DFT results

Calculations on a Si atom (bonded to 3 O at 1.61 to 1.63 Å and 1 N at 1.71 Å; 2.5 Å into the amorphous SiO2 from the interface) in a stack of layer of SiO2 on top of Si3N4 with PBEsol ΔSCF on HSE06 geometries (remark: atoms' shifts narrowly missed their lab check; one small model of the interface; the frozen core made Si's shifts 12% too large in test molecules; includes this model's interface dipole) yield a core-level shift (CLS) of Si 2p from its mean binding energy at interior sites of the amorphous Si3N4 of 1.23 eV, an initial-state contribution to the Si 2p core-level shift relative to the mean line inside the amorphous Si3N4 of 0.49 eV and a Si 2p final-state shift vs. the mean BE inside the a-Si3N4 layer of 0.74 eV.
With LDA, we obtain for wurtzite AlN with 16.7% Zn and 16.7% Si on the cation sublattice ((0001) film at +3% biaxial strain, one quasi-random Al32Zn8Si8N48 cell, single domain) (remark: not checked against measurements) a piezoelectric modulus e33 of 1.93 C m⁻², a piezoelectric modulus e31 of -0.38 C m⁻², a piezoelectric modulus e15 of -0.17 C m⁻² and an e31,f piezoelectric coefficient of a substrate-clamped film of -1.06 C m⁻².
With LAK on r2SCAN geometries, we obtain for an In atom (with a share of the trapped electrons; neighbours O at 2.07, 2.19, 2.19, 2.23 and 2.41 Å; nearest metal In at 2.84 Å; 3.82 Å from the defect) at an O vacancy holding one H (charge -1; as H on metal; the missing O was bonded to 2 In and 1 Zn; nearest metals In at 1.9 Å, In at 2.0 Å, In at 2.6 Å, Ga at 3.2 Å and Ga at 3.3 Å) in non-crystalline InGaZnO4 formed by cooling at 270 kelvin per picosecond (remark: such values missed their lab check, which had only other elements; a learned potential made the glass; metals trap two of the electrons, and in HSE06 such forms are almost never as stable as charge +1; includes a lasting rearrangement of the glass) a nuclear quadrupole interaction constant C_Q(¹¹⁵In) of -140 MHz and a quadrupolar asymmetry of 0.32.
With r2SCAN+rVV10, we obtain for vacancy-compensated Mg-doped ZrO2 (monoclinic, P21/c) with 9.38% Mg on cation sites and 4.69% vacancies on O sites (stress-free, one quasi-random Zr29Mg3O61 cell) an ECN of Mg of 5.5, an average bond length of Mg of 2.093 angstrom, an ECN of Zr of 6.5, an average bond length of Zr of 2.131 angstrom, an ECN of O of 3.4 and an average bond length of O of 2.130 angstrom.
With CCSD(T)//ωB97X-D3(BJ), we obtain for gaseous BOCl2 (name: dichlorooxoboron) (remark: not checked against measurements; not a one-electron transition, so may not be a spectrum's first strong band) an IP_vert of 12.33 eV.
Calculations on one Na atom on free-standing monolayer 1T-PtSe2 with one Pt vacancy with r2SCAN+rVV10 (remark: this method missed its lab check; a much deeper state that heals the lattice may be missing) yield an adsorption energy at the most stable site, relative to the isolated atom (positive = bound) of 2.58 eV, an energy at the most stable site relative to bulk Na of -1.44 eV and a relative energy of the deepest site (zero: adatom on pristine sheet) of -0.87 eV.
With RPBE on rev-vdW-DF2 geometries, we obtain for Sr single atom on pristine 1H-phase NbS2 monolayer, free-standing (remark: the same calculation in r2SCAN+rVV10 missed its lab check) an adsorption energy at the most stable site, relative to the isolated atom (positive = bound) of 4.47 eV and a relative energy of the permeation transition state (reference: isolated atom) of 1.61 eV.
Calculations on the Li_Ga–F_i complex in GaN (in its lowest form at each charge) with DD-r2SCAN (remark: not checked against measurements) yield a lowest diagonal component of the elastic dipole tensor in its principal axes, for charge state -2 and a Fermi level at the valence band edge (positive if it swells the crystal) of 8.9 eV, an intermediate principal value of the elastic dipole tensor (positive = expansive) for charge state -2, Fermi level at the VBM of 11.1 eV and an elastic dipole tensor, max. principal value (q = -2, EF at VBM, > 0 for expansion) of 20.3 eV.
With r2SCAN+rVV10, we obtain for SiCl2 on OH/H-terminated Si(100)-(2×1), one of each per dimer, with the OH groups all on one side of the dimer row (coverage 0.85 per nm², intact) (remark: at best metastable, as a reacted form is lower in r2SCAN+rVV10) a surface distortion energy of 0.36 eV, a deformation energy of the adsorbate of 0.14 eV, an adsorbate-surface interaction energy E_int at the adsorbed geometry of -1.71 eV, a nonlocal dispersion contribution to the adsorption energy of -0.31 eV, a ΔZPVE upon adsorption of 0.04 eV and a highest harmonic wavenumber of the adsorbate of 429 cm^-1.
Calculations on hexafluoroacetylacetone (enol) adsorbed on bare Cu2O(111) (coverage 0.81 per nm², intact) with r2SCAN+rVV10 (remark: at best metastable, as a reacted form is lower in r2SCAN+rVV10) yield a surface distortion energy of 0.78 eV, a deformation energy of the adsorbate of 1.93 eV, an adsorbate-surface interaction energy E_int at the adsorbed geometry of -3.95 eV and a nonlocal dispersion contribution to the adsorption energy of -0.63 eV.
Calculations on an N vacancy near the interface of Si3N4 on Si(001) (2.3 Å into the amorphous Si3N4 from interface 2, at a site bonded to 3 Si) with r²SCAN (remark: one site in one model; shallow levels aren't counted; includes a wider rearrangement of the stack; probably a metastable form) yield a stable charge state at the Si VBM of 1 e and a stable charge state with the Fermi level at the conduction band minimum of Si of -1 e.
With rev-vdW-DF2, we obtain for the reaction Ru(CH3)Cp(CO)2* → Ru(CH2)Cp(CO)2* + H* on Ru(0001) (remark: it probably has a faster way to split) a C-H separation at the saddle point for the dissociating bond of 1.46 angstrom, a TS imaginary mode frequency with a frozen slab (absolute value) of 675 cm^-1, a q_Bader(ads) at the TS of -0.87 e and an E_ZPE(TS) − E_ZPE(IS) of -0.14 eV.
With HSE06+rVV10 on r2SCAN+rVV10 geometries, we obtain for single Fe atom on freestanding 1T-TiS2 monolayer with two S vacancies at nearest sites on opposite faces (remark: not checked against measurements; the empty opening is metastable) a permeation barrier across the sheet, referenced to the lowest-energy site of 1.25 eV.
With harmonic transition-state theory on rev-vdW-DF2, we obtain for the reaction Mo((CH3)3CN)2(N(CH3)2)2* → Mo((CH3)3CN)2(CH3NCH2)(N(CH3)2)* + H* on Mo(110) precovered with 9.1 O per nm² (1.75 nm² cell) (remark: this method missed its lab check on clean surfaces' barriers; the barrier may be too high, as the path starts above the reactants' lowest state; the layer rearranges into a higher form than its reference, and a lower one may exist; may be too fast, as any rise to the separated fragments isn't counted) a log10 of the reactive sticking coefficient at 300 °C, neglecting site blocking by the layer of 0.0.
With PBEsol on r2SCAN+rVV10 geometries, we obtain for anatase-type TiO2 containing 1 oxygen vacancy and 1 Ti-site Ca for every 12 formula units (lowest arrangement found, stress-free, space group Cm, the ideal anatase cell's axes a ≤ b) (remark: this method missed its lab check) an electronic contribution to the permittivity along a of 5.91, an ε∞ (E ∥ b) of 6.19 and a clamped-ion dielectric constant in the c direction of 5.78.
Calculations on the reaction OH(surface) + 1/2 F2(g) → F(surface) + 1/2 O2(g) + 1/2 H2(g) on reconstructed hydroxylated hexagonal La2O3(0001) (OH-terminated) with 0.8 OH/nm² replaced by F (1.20 nm² cell) with rev-vdW-DF2//r2SCAN+rVV10 (remark: not checked against measurements) yield a mean ΔE_rxn from zero up to this coverage of -1.18 eV.
Calculations on the gas-phase dissociative electron attachment e⁻ + SiI(OMe)2 → SiI(OMe) + OCH3⁻ with r2SCAN-D4//ωB97X-D3(BJ) (remark: not checked against measurements) yield a 0 K thermochemical limit for the reaction of 1.60 eV.
Calculations on the aqueous conversion of [In(C6H4O2)(OH)(H2O)3] (octahedral, singlet, ligand bound by 2 phenolic O) to [In(C6H4O2)(OH)(H2O)2] (trigonal bipyramidal, singlet, ligand bound by 2 phenolic O) (balanced by liquid water; ligand, in any protonation state: catecholate) with ωB97M-V/SMD//B3LYP-D4 with no outer waters (remark: not checked against measurements) yield a Gibbs energy change under standard-state conditions at 25 °C of 14.6 kJ mol⁻¹.
Calculations on a Zn atom (bonded to 4 O; to 5 O without the defect; 3.71 Å from the defect) at interstitial H (charge -1; as H on metal; nearest metals In at 1.8 Å, Zn at 1.9 Å, In at 2.3 Å, Ga at 2.5 Å and Zn at 3.4 Å) in a-InGaZnO (In:Ga:Zn = 5:1:3) with r²SCAN (remark: such values missed their lab check; a learned potential made the glass; usually not the lowest form at this charge) yield a zinc-67 quadrupolar coupling C_Q of -27.0 MHz and a quadrupolar asymmetry of 0.56.
With r2SCAN+rVV10, we obtain for Pca2₁ HfO2 with 6.25% La on cation sites, compensated by vacancies on 1.56% of O sites ((111) film at -1% biaxial strain, one quasi-random Hf30La2O63 cell) an average Born effective charge of La of 4.31 e, an average Born effective charge of Hf of 5.18 e and an average Born effective charge of O of -2.60 e.
Calculations on an interfacial C dangling bond (Si₃ back-bonds) at nitrided SiO2 on polar 4H-SiC (1.0 Å into the 4H-SiC from interface 2, the C face, (000-1), of 4H-SiC against nitrided SiO2, Fermi level at the VBM of 4H-SiC, against H2 molecules) with r²SCAN (remark: one site in one model; not checked against measurements) yield a defect formation energy at charge 0, measured from the H-passivated configuration of the site of 1.94 eV and a defect formation energy at charge -1, measured from the H-passivated configuration of the site of 3.27 eV.
With rev-vdW-DF2//r2SCAN+rVV10, we obtain for the etch step *OH + *OH → *O + H2O(g) (H2O forming from OH and a neighbouring OH; once the site has reacted with 2 HBr) on clean rutile TiO2(110) surface (1.15 nm² cell) (remark: not checked against measurements; sensitive to the slab's thickness; the initial surface may have a lower form) an E_rxn to the isolated products of 1.91 eV and a ΔE_rxn before desorption of the products of 0.42 eV.
Calculations on one He atom in amorphous phase of HfO2 (at one cell's bottleneck, in a ring of 4 Hf and 4 O atoms, centred 1.38 Å from the nearest atom of the undisturbed glass, closest contact He to O 1.94 Å) with r2SCAN+rVV10 (remark: a learned potential made the glass; bonds of the glass change) yield a diffusion jump length λ of 4.5 angstrom, a largest net host-atom displacement for the hop across the barrier of 0.1 angstrom, a barrier height of that single hop above the higher of its two minima, at coarser numerical settings of 1.46 eV and a single-hop migration barrier from the deeper site (coarser settings) of 1.87 eV.
Calculations on a two-atom system of uncharged In and Os in free space (lowest electronic state found, relative to the separate atoms) with scalar-relativistic r2SCAN (remark: not checked against measurements) yield a V(r = 0.4 Å) of 8211.4 eV, a V(r = 0.45 Å) of 5682.4 eV, a V(r = 0.5 Å) of 4055.8 eV, a V(r = 0.6 Å) of 2218.2 eV, a V(r = 0.7 Å) of 1270.5 eV and a V(r = 0.8 Å) of 744.3 eV.
With B2GP-PLYP-D3(BJ)//ωB97X-D3(BJ), we obtain for the reaction AlF(OH)2(g) + e⁻ → Al(OH)2⁺(g) + F(g) + 2e⁻ (remark: not checked against measurements; a structure keeps a stray imaginary mode) a 0 K thermochemical limit for the reaction of 13.94 eV.
With transition-state theory on HSE06-D3(BJ)//r2SCAN+rVV10, we obtain for butanal adsorbed on SiOCH model surface of methylated a-SiO2 (2.8 Si-CH3/nm², 1.4 OH/nm²) (1.45 nm² cell, gas at 10 Pa) (remark: not checked against measurements; one patch of a glass that a learned potential made; the slab may have a lower form) a log10 of the equilibrium site occupancy (fraction of sites) by the intact molecule at 250 °C, neglecting reactions of -5.4.
Calculations on interstitial H near the Si0.5Ge0.5/Si(001) heterointerface, Si0.5Ge0.5 coherent with the Si substrate (1.4 Å into the Si0.5Ge0.5 from interface 1, bonded to 1 Ge + 1 Si at charge +1, bonded to 1 Si at charge -1) with r²SCAN (remark: one site in one model; its depth differs with its charge; the same calculation in HSE06 missed its lab check) yield a (+1/-1) charge transition level above the VBM of Si0.5Ge0.5 of 0.01 eV.
Calculations on F2 adsorbed on bare CoSi2(111), ending in a Si-Co-Si trilayer (coverage 0.91 per nm², reacted: split into 2 × F (on Si), 1 F-F bond opened) with RPBE (remark: not checked against measurements) yield a ΔE_ads, reactive, from the gas phase (exothermic < 0) of -7.26 eV.
Calculations on diffusion of the Ge_Zr-V_Zr complex in monoclinic ZrO2 in No. 14 (path: the lowest for long-range travel along one line, charge -4) with PBEsol (remark: a rival form or path lies close; not checked against measurements) yield an activation volume for migration (positive when the barrier increases with pressure) of -5.6 Å3, a strain derivative of the migration barrier for biaxial strain in the (001) plane (tensile positive) of 219 meV/% and a slope of the hopping barrier versus tensile strain for uniaxial loading along [100] of 128 meV/%.
Calculations on O-deficient site (V_O) with 2 H added, close to the a-HfO2/a-InGa3Zn2O8 interface (2.0 Å into the amorphous HfO2 from interface 1) with HSE06 (remark: one site in one model; one charge is only metastable; the passivant doesn't stay bonded at the defect; includes a wider rearrangement of the stack; this method missed its lab check) yield a +4/+2 trap level above the valence band edge of amorphous InGa3Zn2O8 of 3.66 eV.
Calculations on cyclo[CCHCHCHCH] adsorbed on Al/Ni-terminated NiAl(110) precovered with 12.8 Al per nm² (0.94 nm² cell) with rev-vdW-DF2 (remark: this method missed its lab check on clean surfaces) yield a reaction energy of formation from gaseous CH4 and gaseous H2 of 5.78 eV and a change in adsorbate binding energy from the clean surface (positive = weakened, negative = strengthened) of -0.22 eV.
With r2SCAN ΔSCF on r2SCAN+rVV10 geometries, we obtain for an F atom (in C4HF5, which has no bond to the surface; bonded to C; F-C 1.34 Å) of reacted hexafluorobutadiene (split into C4HF5 (with H from the slab, with no bond to the surface) and HF (with H from the slab, with no bond to the surface)) on O/TiN(111) (1 ML in bulk-continuation N sites, 1/3 of the O present as OH) (coverage 1.08 per nm²) (remark: not checked against measurements; an idealized termination; other products may be lower) an initial-state part of the F 1s shift (relative to F bonded to C in gaseous C4F6, 1.35 Å from its heavy neighbour, after adding the adsorbate-free surface's work function) of -2.08 eV.